Simulation summary

We ran OFR2 on the neutral Ag vacancy (V_Ag) (site 2 of 2) in Ag2SnSb (space group P21/m) (relative to the pure elements, supercell of 32 atoms) (remark: doubtful: it includes the strain energy of another functional's geometry) and found that its formation energy is 0.33 eV.
We ran PET-OMat-S (machine-learned potential) on the neutral Mg vacancy (V_Mg) (site 5 of 5) in Mg15Sc (space group P-6m2) (Sc-rich limit, 48-atom supercell) and found that its formation energy is 0.97 eV.